Computed values

According to rMS-RPBEl, ZrV2SnSe8 (space group C2, no. 5) (remark: doubtful: the cells may differ in a second way, such as a distortion that only some of them made, so their differences needn't come from the stated change) has a computed band gap of 0.00 eV. According to HSE, Fe11Si(010) surface (space group Cmmm, no. 65) (d_slab = 17.7 Å) has a computed band gap of 0.00 eV. At the HSE level, Cu2HfP2 (space group C2/m, no. 12) shows a computed band gap of 0.00 eV. According to HSE, the (11-20) surface of NaLiO2 (space group P63/mmc) (8.2 Å film) has a computed band gap of 3.66 eV. At the SCAN level, Y3PbC (space group Pm-3m, no. 221) shows a computed band gap of 0.00 eV. At the GGA-PBEsol level, MgHgZnTe3 (space group Imm2, no. 44) shows a computed band gap of 0.67 eV. At the HSE12s level, Pb2SnS3 (space group Immm, no. 71) shows a computed band gap of 0.29 eV. According to HSE, ordered Sr0.25Ca0.75Se (space group Imma, no. 74) has a computed band gap of 3.05 eV. According to HSE, Ta2WMoP4 (space group P-6m2, no. 187) has a computed band gap of 0.00 eV. According to GGA-PBEsol, Al2Ga3P4As (space group Cm, no. 8) (remark: doubtful: it relaxed to a cell whose proportions differ from the given one's by over 8%) has a computed band gap of 1.29 eV. At the v2-sregTM level, Fr3As(0001) surface (space group P6_3/mmc, no. 194) (d_slab = 5.7 Å) shows a computed band gap of 0.00 eV. At the r2SCAN+SOC level, ScAu2Zn2Ga (space group P-3m1, no. 164) shows a computed band gap of 0.00 eV.